Simulation summary

Within DFT (r2SCAN), In<sub>4</sub>Ga<sub>5</sub>Sn (space group P4/nmm, no. 129) is found to have a DOS(E<sub>F</sub>) of 0.42 per eV per atom.
Within r2SCAN+rVV10, ordered Zr<sub>0.5</sub>Ti<sub>0.5</sub>Bi<sub>2</sub> (space group I422, no. 97) is found to have a DOS(E<sub>F</sub>) of 0.32 per eV per atom.
Within DFT (r2SCAN), SrMg<sub>9</sub>Ga<sub>3</sub> (space group C2/m, no. 12) is found to have a DOS(E<sub>F</sub>) of 0.38 per eV per atom.
Within DFT (r2SCAN), CaNiRu (space group Imma, no. 74) is found to have a DOS(E<sub>F</sub>) of 0.79 per eV per atom.
Within r2SCAN+U, Ba<sub>2</sub>FeInO<sub>6</sub> (space group P4/mmm, no. 123) is found to have a DOS(E<sub>F</sub>) of 0.45 per eV per atom.
Within DFT (r2SCAN), Fe<sub>2</sub>Ni<sub>3</sub>Pt<sub>3</sub> (space group Pmmm, no. 47) is found to have a DOS(E<sub>F</sub>) of 0.56 per eV per atom.
Within r2SCAN+rVV10, CaInTe<sub>2</sub> (space group P4/mmm, no. 123) is found to have a DOS(E<sub>F</sub>) of 0.28 per eV per atom.
Mn9Au31 (space group P4/m) was studied in DFT (r2SCAN), where its DOS(E<sub>F</sub>) equals 0.31 per eV per atom.
Within DFT (r2SCAN), Pr<sub>2</sub>Zn<sub>5</sub>Sn (space group Cmcm, no. 63) is found to have a DOS(E<sub>F</sub>) of 0.41 per eV per atom.
PdPt<sub>9</sub>Sn<sub>2</sub> (space group P4/mmm, no. 123) was studied in DFT (r2SCAN), where its DOS(E<sub>F</sub>) equals 1.01 per eV per atom.
Within r2SCAN+rVV10, Ac<sub>2</sub>Ga<sub>2</sub>S (space group R-3m, no. 166) is found to have a DOS(E<sub>F</sub>) of 0.37 per eV per atom.
Within DFT (r2SCAN), Sc<sub>4</sub>SiSe<sub>2</sub> (space group Cmcm, no. 63) is found to have a DOS(E<sub>F</sub>) of 0.63 per eV per atom.
CaPd<sub>3</sub>P<sub>2</sub> (space group C2/m, no. 12) was studied in DFT (r2SCAN), where its DOS(E<sub>F</sub>) equals 0.45 per eV per atom.
V<sub>2</sub>Co<sub>3</sub>Ir<sub>3</sub> (space group Pmmm, no. 47) was studied in DFT (r2SCAN), where its DOS(E<sub>F</sub>) equals 0.47 per eV per atom.
Within DFT (r2SCAN), Mg<sub>2</sub>FePd<sub>9</sub> (space group P4/mmm, no. 123) is found to have a DOS(E<sub>F</sub>) of 0.84 per eV per atom.
Within DFT (r2SCAN), VMoRh6 (space group P4/mmm) is found to have a DOS(E<sub>F</sub>) of 0.61 per eV per atom.